Compound, Space group, Case, Functional, Remark, Result
Ta₂VC₃, No. 71, -, PET-OMat-S (machine-learned potential), -, G_VRH 174.7 GPa; VRH Young's modulus 437.7 GPa; Poisson's ratio (Hill) 0.253; polycrystalline P-wave velocity 6.715 km s⁻¹; transverse sound velocity v_t of the polycrystalline aggregate 3.863 km s⁻¹; Debye temperature from elastic constants 581.2 K
Sn₃Ge₃N₈, No. 174, "neutral Sn vacancy defect (Vac_Sn), simulation box of 28 atoms", PBE, -, cell spin magnetic moment 4.001 μ_B
Ga2CO, R3m, "(11-20) surface, 4.9 Å film", PBEsol, -, surface energy per unit area 1.40 J m⁻²
MoO₂Br₂, No. 9, "2D slab, thickness 1 layer", LDA, -, theoretical E_gap 0.92 eV
MoGeSi, No. 107, "(110)-oriented surface, slab thickness = 7.0 Å", LDA, -, density of states N(E) averaged over approximately E_F ± 0.2 eV 0.747 states/eV per atom
Ga4AlP5, I-4m2, "(100) surface, 7.8 Å film", MACE-MPA-0+D3(BJ) (machine-learned potential), -, surface energy per unit area 1.01 J m⁻²
SrNiO2, Cmcm, "(001) surface, 5.6 Å film", PBEsol, -, theoretical E_gap 0.00 eV
HfTaTe₄, No. 10, -, r²SCAN+rVV10, doubtful, density of states N(E) averaged over approximately E_F ± 0.2 eV 0.489 states/eV per atom